Simulation summary

1. cubic HfV4Mo (F-43m, No. 216): DFT-r2SCAN mean Bader basin volume (Hf) 14.6 Å³, mean Bader basin volume (V) 13.7 Å³, mean Bader basin volume (Mo) 20.9 Å³
2. orthorhombic Ti5VCo6 (Immm, No. 71): DFT-r2SCAN mean Bader basin volume (Ti) 9.7 Å³, mean Bader basin volume (V) 11.3 Å³, mean Bader basin volume (Co) 16.2 Å³
3. monoclinic Ta2NbSe2S4 (Cm, No. 8): r²SCAN+rVV10 mean Bader basin volume (Ta) 13.0 Å³, mean Bader basin volume (Nb) 13.1 Å³, mean Bader basin volume (Se) 26.0 Å³, mean Bader basin volume (S) 23.8 Å³
4. orthorhombic Na3B6O10Br (Pnma, No. 62): DFT-r2SCAN mean Bader basin volume (Na) 9.4 Å³, mean Bader basin volume (B) 1.4 Å³, mean Bader basin volume (O) 15.4 Å³, mean Bader basin volume (Br) 46.3 Å³
5. monoclinic Hf2O(AsO4)2 (C2/m, No. 12): DFT-r2SCAN mean Bader basin volume (Hf) 10.0 Å³, mean Bader basin volume (As) 7.7 Å³, mean Bader basin volume (O) 16.2 Å³
6. ScZr3C4 (P2/c): DFT-r2SCAN mean Bader basin volume (Sc) 9.3 Å³, mean Bader basin volume (Zr) 11.6 Å³, mean Bader basin volume (C) 15.0 Å³
7. NiSn(PO4)2 (P21/m): r²SCAN+U mean Bader basin volume (Ni) 9.3 Å³, mean Bader basin volume (Sn) 10.0 Å³, mean Bader basin volume (P) 2.8 Å³, mean Bader basin volume (O) 14.3 Å³
8. monoclinic Y6BiP2S3 (C2/m, No. 12): DFT-r2SCAN mean Bader basin volume (Y) 15.7 Å³, mean Bader basin volume (Bi) 38.4 Å³, mean Bader basin volume (P) 31.1 Å³, mean Bader basin volume (S) 29.1 Å³